ordered Sn0.5Ge0.25Si0.25(10-10) slab (space group P-3m1), 7.3 Å film, hydrogen-capped by DFT-LDA → calculated bandgap energy 0.00 eV
BaGeAs2 (space group I-42d) by r²SCAN → calculated bandgap energy 0.35 eV